{"formula": "an O vacancy with added S near the interface of amorphous Al2O3 on amorphous InGaZnO4", "case": "0.7 Å into the amorphous InGaZnO4 from interface 2", "xc": "HSE06", "remark": "one site in one model; shallow levels aren't counted; includes a wider rearrangement of the stack", "stable charge with the Fermi level at the VBM of amorphous InGaZnO4 [e]": 4, "stable charge with the Fermi level at the CBM of amorphous InGaZnO4 [e]": 0.00}
{"formula": "H interstitial at the a-SiO2/a-InGaZnO4 interface, structural model 2", "case": "d = 0.4 Å from interface 2 into a-SiO2, bonding: 1 O (q = +1), 1 Zn (q = -1)", "xc": "TASK", "remark": "one site in one model; shallow levels aren't counted; its depth differs with its charge", "stable charge with the Fermi level at the VBM of amorphous InGaZnO4 [e]": 1, "stable charge with the Fermi level at the CBM of amorphous InGaZnO4 [e]": -1}